Simulation summary

crystal; space group; system; method; remark; result
BaP₁₀Si₇; No. 1; substitutional sulfur on the phosphorus site, site 1a at 0.54 0.17 0.91; r2SCAN with HSE06 band edges; -; "(+1/0) level relative to the valence band maximum 1.35 eV; (+1/0) level's depth below the conduction band minimum 0.03 eV"
Cd₃HgSe₄; No. 215; selenium-on-cadmium antisite defect; hybrid DFT (HSE06); -; "(+2/+1) level relative to the valence band maximum 0.27 eV; (+2/+1) level's depth below the conduction band minimum 0.80 eV; (+1/0) level relative to the valence band maximum 0.43 eV; (+1/0) level's depth below the conduction band minimum 0.64 eV"
β-beryllia; -; native oxygen interstitial; hybrid DFT (HSE06); -; "(+1/0) level relative to the valence band maximum 0.86 eV; (+1/0) level's depth below the conduction band minimum 8.28 eV; (0/-2) level relative to the valence band maximum 4.64 eV; (0/-2) level's depth below the conduction band minimum 4.50 eV"
HfO2; Pca21; F on O's site next to interstitial O; DFT (r2SCAN); "F_O–O_i(-1) has rearranged away from the named sites; the host may rearrange around F_O–O_i(-3)"; (-1/-3) level relative to the valence band maximum 4.66 eV